r²SCAN gives La5PdGe2 [Pbam] a mean Bader basin volume (La) of 26.3 Å³, a mean Bader basin volume (Pd) of 34.0 Å³ and a mean Bader basin volume (Ge) of 36.1 Å³. r²SCAN gives Sr2Ag4Zn3Al [P-4m2] a mean Bader basin volume (Sr) of 19.9 Å³, a mean Bader basin volume (Ag) of 26.3 Å³, a mean Bader basin volume (Zn) of 18.9 Å³ and a mean Bader basin volume (Al) of 15.9 Å³.